DFT results

V6FeNi (Pm-3)
functional: r²SCAN
modulus of rigidity (G): 108 GPa
modulus of elasticity: 274 GPa
Poisson ratio: 0.27
mass per unit volume: 7.01 g/cm3
modulus of hydrostatic compression: 199 GPa
universal anisotropy index (5G_V/G_R + K_V/K_R − 6): 0.34

CaNiAl₉ (P6₃/mmc, no. 194)
functional: r²SCAN
Ca-site V_zz: -0.86 ×10²¹ V/m²
Ca-site field-gradient asymmetry parameter: 0.00
Ca quadrupolar coupling constant C_Q (absolute value): 0.848 MHz
highest Ca NQR frequency: 0.182 MHz

germanium monosulfide (Pmma, no. 51)
functional: r2SCAN+rVV10
optical reflectivity R at 450 nm: 21 %
optical reflectivity R at 550 nm: 20 %
optical reflectivity R at 633 nm: 23 %
optical reflectivity R at 650 nm: 24 %

Sb₂O(SO₄)₂ (P4₁2₁2, no. 92)
functional: r2SCAN shifted to the HSE06 gap
refractive index perpendicular to the c axis at 589 nm: 1.85
refractive index along the c axis at 589 nm: 1.78

SrGa₂AlGe (Imm2, no. 44)
functional: r²SCAN
optical reflectivity R at 450 nm: 62 %
optical reflectivity R at 550 nm: 62 %
optical reflectivity R at 633 nm: 61 %
optical reflectivity R at 650 nm: 61 %

NaSrCrH₆ (F-43m, no. 216)
functional: r²SCAN
mean local plus induced spin moment per Cr atom: 3 Bohr magnetons

Ce(IO3)2F2 (Pna21)
functional: HSE
calculated E_g (direct): 2.83 eV
calculated fundamental gap including spin–orbit effects: 2.68 eV
calculated lowest direct bandgap including spin-orbit interaction: 2.68 eV

La₂Cu₄Zn₃Al (P-4m2, no. 115)
functional: r²SCAN
colour parameter L*: 84
CIE 1976 a* coordinate: 2
b* value: 5
CIELAB chroma C*: 6

RbHgIF₂ (P2₁/m, no. 11)
functional: r2SCAN+rVV10
m_e* (7° from [100]): 0.35 m_0
effective electron mass in the b direction: 0.73 m_0
electron effective mass at 7° from the normal to the ab plane: 1.1 m_0

RbSrScCl₆ (P-31c, no. 163)
functional: r2SCAN + SOC
valence-band spin-splitting energy: 0.00 meV
spin-splitting parameter α of the valence band: 0.00 eV Å
spin splitting of the conduction band: 0.00 meV
coefficient α of the linear-in-k spin splitting in the conduction band: 0.00 eV Å

Ti₃SeBr₇ (P3, no. 143)
functional: r2SCAN+U+rVV10
average Bader charge of Ti: 1.75 e
average Bader charge of Se: -0.96 e
average Bader charge of Br: -0.61 e

TmMnGe (Pnma, no. 62)
functional: r²SCAN
modulus of rigidity (G): 61.4 GPa
modulus of elasticity: 149 GPa
Poisson ratio: 0.21
mass per unit volume: 8.57 g/cm3
modulus of hydrostatic compression: 86.3 GPa
universal anisotropy index (5G_V/G_R + K_V/K_R − 6): 0.29

TiNb₂AuN (P4/mmm, no. 123)
functional: r²SCAN
ħω_p (intraband, unscreened): 2.83 eV
unscreened plasma energy (minimum over polarisation directions): 2.62 eV
ħω of the lowest plasmon: 13.41 eV
total solar absorptance of an opaque surface: 41 %
VLT (10 nm film): 18 %
width of the photon-energy range with hyperbolic dispersion: 0.00 eV

IrCuIn₄ (P4/mmm, no. 123), 193Ir Mössbauer spectrum
functional: r²SCAN
chemical isomer shift of Ir relative to iridium metal: -0.04 mm/s

BaFe₂I₈ (C2/m, no. 12)
functional: r2SCAN+U+rVV10
average Bader charge of Ba: 1.55 e
average Bader charge of Fe: 1.15 e
average Bader charge of I: -0.48 e

La₂Pt₂Ag (P4/mbm, no. 127)
functional: r²SCAN
average Bader charge of La: 1.57 e
average Bader charge of Pt: -1.35 e
average Bader charge of Ag: -0.43 e

MgTiIrGa (F-43m)
functional: r²SCAN
bulk modulus K: 147 GPa

Mg₄IrIn₃ (P4/mmm, no. 123)
functional: r²SCAN
average Bader charge of Mg: 1.50 e
average Bader charge of Ir: -2.38 e
average Bader charge of In: -1.20 e

Cs₄Au₆S₅ (P31m, no. 157)
functional: HSE
calculated E_g (direct): 3.16 eV
calculated fundamental gap including spin–orbit effects: 3.02 eV
calculated lowest direct bandgap including spin-orbit interaction: 3.06 eV

La₂Ag₃ZnAl₄ (P-4m2, no. 115)
functional: r²SCAN
colour parameter L*: 78
CIE 1976 a* coordinate: -1
b* value: 2
CIELAB chroma C*: 2

Y₂ScZrN₄ (P2/m, no. 10)
functional: r²SCAN
DOS(E_F): 0.15 per eV per atom

Na₂TlSbSe₄ (I-4m2, no. 119)
functional: r2SCAN+rVV10
calculated electronic band gap: 0.00 eV

LaMg5Ge2 (Immm)
functional: r²SCAN
cell volume per atom: 22.7 Å³/atom

Sc3Rh2In4 (P-6)
functional: r²SCAN
interband contribution to ε_2 at 3 eV: 15
interband contribution to ε_2 at 5 eV: 8.5